According to HSE06 hybrid DFT, substitutional C at an inner N site in a freestanding WSi2N4 monolayer (remark: a shallow level, mostly set by the cell's size; depends on the cell's size; such values missed their lab check) has an acceptor ionization energy (0/-) of 0.50 eV, an acceptor level (0/-) below Ec of 2.13 eV and a defect level ε(0/-1) with respect to the vacuum level of -4.98 eV.

At the HSE06 hybrid DFT level, Cd_Ti in tetragonal strontium titanium oxide (#140) (net spin 0 μB at charge 0 and 1 μB at charge -1) (remark: one charge is never the lowest (negative U); depends on the cell's size; may include a distortion of the host itself) shows an acceptor ionization energy (0/-) of 1.27 eV and an acceptor level (0/-) below Ec of 2.08 eV.